Computed values

[r²SCAN, against HSE06's band edges] α-Bi₂O₃ (P2₁/c), Bi-site Mn (MnBi): position of the defect's donor level below E_CBM = 2.01 eV, defect acceptor level above the valence band edge = 1.92 eV, deepest defect level measured from the nearest band edge = 1.45 eV
[RPBE] K₂MnP₂ (Ibam), (010) face: E_ad of N using RPBE = 0.24 eV
[r²SCAN+rVV10] pyroxene-type BiGaO₃, neutral missing O atom (VO), O-rich growth conditions: defect formation energy = 4.16 eV
[DFT-LDA] ScWSi (P6̄2m): B_0 = 173 GPa
[r2SCAN meta-GGA] Lu₂RhAl₄Si₂ (I4/mmm): shear modulus = 64 GPa, E = 161 GPa
[r²SCAN+D4] ordered BSe₀.₉₃₇₅S₀.₀₆₂₅ (Cm): cell volume per atom = 16.2 Å³ per atom
[r2SCAN meta-GGA] V₄Zn₅ (I4/mmm): shear modulus = 59 GPa, E = 150 GPa
[a fit to the RPA's screening (on r²SCAN's bands)] LuBi3O6 (R-3): screening parameter = 1.29 Å⁻¹
[G₀W₀@r²SCAN] ZnAlON (Pmc21): calculated G0W0 band gap = 4.11 eV
[r²SCAN+rVV10] PdAu2 (C2/m): shear modulus = 34 GPa, E = 95 GPa
[r2SCAN meta-GGA] Zr₆As₂O (C2/m): B_0 = 141 GPa
[r2SCAN meta-GGA] CuHgSe2 (I-42d): calculated density = 7.22 g/cc, formation energy with respect to competing phases = 34 meV atom⁻¹, E_coh = 2.55 eV atom⁻¹, total DOS at the Fermi energy = 0.69 per eV per atom
[r²SCAN+rVV10] Cr2Rh3 (Cmcm): ΔH_f = -0.11 eV atom⁻¹
[DFT-LDA] Ni₂₅Si₉ (P3̄): B_0 = 246 GPa
[r2SCAN meta-GGA] Ta2W3Mo4 (P-3m1): net magnetic moment μ = 0.00 μ_B/atom
[RPBE] FeGaAl (Pmmm), (010) face: E_ad of H using RPBE = -0.623 eV
[r²SCAN+rVV10] BaAg₂Te₂ (Pnma) (remark: another defect is cheaper): formation energy E_f of the most favorable swap defect between two different elements = 2.10 eV
[HSE06 hybrid DFT] ordered Mg₀.₈Zn₀.₂Se (Cmc2₁): ΔH_f = -1.30 eV atom⁻¹
[r²SCAN+rVV10] Y2Cu2Zn (Immm), (011) surface: vacuum work function = 2.99 eV
[r2SCAN meta-GGA] YCu6Al6 (Immm): calculated density = 5.66 g/cc, formation energy with respect to competing phases = 4 meV atom⁻¹, E_coh = 4.16 eV atom⁻¹, total DOS at the Fermi energy = 0.23 per eV per atom
[an optimally tuned hybrid (PBE-based)] Ag₂GaBSe₄ (I4̄): tuned amount of Fock exchange in the short range = 29.7 %, quadratic spread of the Wannier function used to tune the functional = 2.43 Å²
[HSE06 hybrid DFT] Na₃SbTe₃ (P2₁3): calculated band-gap energy = 2.07 eV
[DFT (PBEsol)] NbSiSb (P4/nmm): shear modulus = 110 GPa, E = 264 GPa
[r²SCAN+rVV10] Mg₂Al₂Po₅ (P3̄m1): ΔH_f = -0.45 eV atom⁻¹